Task: estimate the HSEsol result for a neutral N vacancy (next to 2 Sc and 4 Zr) in Sc3Zr5N8 (R-3m) (32-atom cell).
Answer: density of states within about 0.4 eV of the Fermi energy 0.207 states/eV per atom

Task: estimate the PBEsol result for tetragonal Zr4NiCu (I422).
Answer: density of states within about 0.4 eV of the Fermi energy 1.147 states/eV per atom